First-principles data

Within r2SCAN meta-GGA, an In atom (with a share of the trapped electrons; neighbours O at 2.12, 2.15, 2.18, 2.22 and 2.61 Å; nearest metal Ga at 2.61 Å; 3.73 Å from the defect) at interstitial H (charge -1; as a hydroxyl; nearest metals Ga at 2.3 Å, In at 2.4 Å, Ga at 2.6 Å, In at 2.6 Å and In at 3.4 Å) in non-crystalline In-Ga oxide of metal composition In:Ga = 3:1 (remark: such values missed their lab check, which had only other elements; a learned potential made the glass; it may ionize in a larger cell; metals trap two of the electrons, and in HSE06 such forms are almost never as stable as charge +1) is found to have a ¹¹⁵In NMR quadrupolar coupling parameter C_Q of 289 MHz and an electric field gradient asymmetry parameter of 0.81.
Within r²SCAN on r²SCAN+rVV10 geometries, an O atom (bonded to Ti of the surface; accepting an H bond from N) of reacted O3 (split into HO2 (with H from the slab, on Ti) and O (on Ti)) on TiN(111), with a full layer of NH in the places of the next N (coverage 1.08 per nm²) (remark: an idealized termination; other products may be lower) is found to have an O Bader charge (ground state) of -0.99 e, an O Bader charge (core-hole state, incl. hole charge) of -0.64 e and a Bader electrons gained by the adsorbate upon core-hole creation (overestimates the charge transfer) of 0.61.
Within r²SCAN+rVV10, WS2 [P63/mmc] (2H polytype, in tension along [2-1-10], other stresses relaxed) (remark: the structure may change to another form before the highest stress) is found to have a true stress at 17.2% tensile strain of 20.6 GPa, a true stress at 17.5% tensile strain of 20.5 GPa, a true stress at 17.8% tensile strain of 20.8 GPa, a true stress at 18.1% tensile strain of 21.0 GPa, a true stress at 18.8% tensile strain of 21.3 GPa and a true stress at 19.4% tensile strain of 21.3 GPa.
Within transition-state theory on r²SCAN+rVV10, the reaction Zn-O + CH3OH → Zn-OCH3 + H-O of one molecule with one Zn-O bond in amorphous Zn₂SiO₄ network (for a single typical 1.97 Å bond, target Zn 4-fold coordinated by O, leaving O attached to 1 Si and 2 Zn at 117° and 130° to the bond) (remark: not checked against measurements; a learned potential made the glass; other bonds change too; the search is unsure in glasses with a metal; rough, as the saddle's unstable mode wasn't resolved; leaves out any barrier to the bond's final parting; includes a lasting rearrangement of the glass; no tunnelling or back reaction) is found to have a lg r at 400 °C (reaction frequency r per bond in s⁻¹, gas uptake equilibrated at 1 bar) of -14.5 and a lg r at 900 °C (reaction frequency r per bond in s⁻¹, gas uptake equilibrated at 1 bar) of -6.9.
the Si-N bond-breaking reaction in wet etching of silicon nitride (modeled as a Si(NH₂)(OH)₂-NHSiH₃ cluster) by aqueous OH⁻ with N(CH₃)₄⁺ (associative route in 1 M pre-associated etchant with 3 extra explicit solvent waters, an alternative to the lowest-lying route located) was studied in r²SCAN-D4/SMD//B3LYP-D4 (remark: this method missed its lab check; ωB97M-V's Si-N barriers are far below those from measured etch rates), where its ΔG‡ at 25 °C (maximum rise in G from the reactants or any prior minimum) equals 54.5 kJ/mol.
A Be-on-Ga substitution complexed with a Si-on-Ga substitution (BeGa–SiGa) in GaAs (charge 0, atom: Be with 4 As at 2.28 to 2.34 Å, part of the defect) was studied in HSE06 ΔSCF on r²SCAN geometries (remark: such values missed their lab check, which had only other elements; one k-point can split like atoms by about 0.3 eV), where its Be 1s binding energy minus that of beryllium substituting for gallium in charge state -1 equals 0.31 eV.
an adsorbate layer of CH₃O on Ni₂Al₃(10-11) with Al termination (A = 1.21 nm²) was studied in r²SCAN+rVV10//rev-vdW-DF2 (remark: not checked against measurements), where its average formation energy per adsorbate at a coverage of 0.8 nm⁻², relative to gas-phase CH₄, H₂O and H₂ equals -0.79 eV, its average formation energy per adsorbate at a coverage of 2.5 nm⁻², relative to gas-phase CH₄, H₂O and H₂ equals -0.68 eV, its average formation energy per adsorbate at a coverage of 4.1 nm⁻², relative to gas-phase CH₄, H₂O and H₂ equals -0.59 eV and its average formation energy per adsorbate at a coverage of 5.8 nm⁻², relative to gas-phase CH₄, H₂O and H₂ equals -0.53 eV.
An O atom (neighbours Ga at 1.86 Å (which has 4 O), Zn at 2.03 Å (3 O), In at 2.15 Å (6 O), Zn at 2.45 Å (5 O); 3.5 Å from the defect) at an O vacancy with one H 3.7 Å away (charge -1; as H on metal; the missing O was bonded to 2 In and 2 Zn; the metals nearest to the vacant site are Zn at 1.8 Å, In at 2.0 Å, Zn at 2.3 Å, In at 2.7 Å and In at 3.4 Å) in amorphous 5:1:6 indium-gallium-zinc oxide was studied in LAK ΔSCF on r²SCAN geometries (remark: not checked against measurements; a learned potential made the glass; it may ionize in a larger cell; metals trap two of the electrons, and in HSE06 such forms are almost never as stable as charge +1; without the cell's charged background, about 0.2 eV higher per unit of positive charge), where its XPS chemical shift ΔE_b of the O 1s level relative to its mean in the defect-free film equals -0.47 eV.